First-principles data

## BaGe2As2 (P42mc), +4.5% shear strain between [001] and [100]
B1WC results
calculated minimum vertical band gap: 1.074 eV

## ZnSnPbSe3 (P3m1)
B3LYP results
calculated minimum vertical band gap: 2.171 eV

## Tl3RbCs2I6 (C2/m), ε_biax = -3.6% in the (001) plane, all other strains zero
PBE0 results
calculated minimum vertical band gap: 4.549 eV

## IrAl2BiO8 (Cmmm)
PBEsol+SOC results
remark: doubtful: the gap is so narrow that the bands may be crossed or inverted
calculated minimum vertical band gap: 0.353 eV

## Hg2AuAg3O8 (P-1), uniaxial strain ∥ [100]: -1%
HSE06 results
calculated minimum vertical band gap: 1.993 eV
strain energy: 0.501 meV atom⁻¹
longitudinal stress in uniaxial tension (+) or compression (−): -1.049 GPa

## CuAlTe2 (copper aluminum telluride) (I-42d), uniaxial strain ∥ [100]: -1.6%
HSE06 results
calculated minimum vertical band gap: 2.235 eV
strain energy: 1.082 meV atom⁻¹
longitudinal stress in uniaxial tension (+) or compression (−): -0.767 GPa
experimental value: unstrained CuAlTe2 (I-42d): band gap = 2.06 eV

## CO2 (Pa-3), +3% uniaxial strain along [110]
HSE06+D3 results
calculated minimum vertical band gap: 8.527 eV

## ZnCdSr2O2S2 (P3m1)
r2SCAN+rVV10 results
calculated minimum vertical band gap: 2.590 eV

## TaLaBa2O6 (R-3), +1.5% axial strain along [1-100] at fixed cross-section
HSE06 results
calculated minimum vertical band gap: 5.169 eV
strain energy: 1.786 meV atom⁻¹
longitudinal stress in uniaxial tension (+) or compression (−): 2.903 GPa

## AgHF2 (P63/mmc), +1.6% biaxial strain in the (0001) plane
HSE06 results
calculated minimum vertical band gap: 3.727 eV
hole effective mass (harmonic mean over directions): 4.700 m0
strain energy: 0.781 meV atom⁻¹
average of the two in-plane principal stresses (tension taken as positive): 0.537 GPa

## GeSnSSe (Pmm2)
HSE06 results
calculated minimum vertical band gap: 1.086 eV

## Cu4Zn2SiGeSe6Te2 (Pm), +3.6% shear strain between [010] and [100]
GAM results
remark: doubtful: the gap is so narrow that the bands may be crossed or inverted
calculated minimum vertical band gap: 0.100 eV

## AsF4 (P1)
HSE06+D3(BJ) results
calculated minimum vertical band gap: 6.934 eV

## C12H12N2Te2 (P-1), under 1 GPa pressure
HSE06+D3 results
calculated minimum vertical band gap: 2.131 eV

## HfSi2O6 (C2), in the unit cell of TiSi2O6
PBEsol results
calculated minimum vertical band gap: 5.410 eV

## C10H6Cl2N2S2 (P-1), at 4 GPa
HSE06+D3(BJ) results
calculated minimum vertical band gap: 2.990 eV
hole effective mass (harmonic mean over directions): 2.982 m0

## AlGa3P4 (P3m1)
r²SCAN results
calculated minimum vertical band gap: 1.898 eV

## ZrHfO2Se2 (Pmm2)
AM05 results
calculated minimum vertical band gap: 0.700 eV

## GaAs5Se6Te3 (P3m1), +1.5% (0001) biaxial strain
r2SCAN+D3(BJ) results
calculated minimum vertical band gap: 0.556 eV

## GaIn5P4Sb2 (Pmm2), +0.8% (010) biaxial strain
M06-HF results
calculated minimum vertical band gap: 4.948 eV

## SnMg2Se4 (Cmc2_1)
LDA results
remark: doubtful: the gap is so narrow that the bands may be crossed or inverted
calculated minimum vertical band gap: 0.394 eV

## C8H12S4 (P-1), under 4.5 GPa pressure
rVV10 results
remark: doubtful: the cell isn't fully relaxed
calculated minimum vertical band gap: 1.343 eV

## Zn3MgSeTe3 (R3m), in the unit cell of MgCd3SeTe3
PBEsol results
calculated minimum vertical band gap: 0.716 eV

## Zn4MgSSe4 (I-4m2), in the unit cell of CdZn4SSe4
GW (G₀W₀@HSE06) results
calculated minimum vertical band gap: 3.072 eV